At the rev-vdW-DF2 level, the reaction of adsorbed Al(CH3)3F with adsorbed RuF4 to form adsorbed Al(CH3)2F and Ru(CH3)F4 on Ru(0001) (remark: this method missed its lab check; a bond is so stretched that an adsorbate may be little more than its pieces; a pose with a barely broken bond is lower; the path may not begin at the reactant's pose; only an estimate, as no saddle converged; a reactant or product has no intact minimum; further bonds break past the saddle) shows an activation barrier from the separately adsorbed reactants of 1.42 eV. According to optB88-vdW//rev-vdW-DF2, the surface reaction CH3CH2OH* + F* ⟶ CH3CH2O* + HF* on the Mo(110) slab (remark: the same calculation in rev-vdW-DF2 missed its lab check; a lower minimum lies just before the saddle) has an activation barrier from the separately adsorbed reactants of 0.42 eV.